DFT results

interstitial H near the interface of Al2O3 on As-terminated GaAs(001), 2.4 Å into the GaAs from interface 2, the lower As-terminated (001) face of GaAs against Al2O3, bonded to 1 As at charge +1, bonded to 1 Ga at charge -1 by HSE06 (remark: one site in one model; shallow levels aren't counted; its depth differs with its charge) => q(EF = E_VBM), GaAs 1 e, most stable defect charge when the Fermi energy is at the bottom of the GaAs conduction band -1 e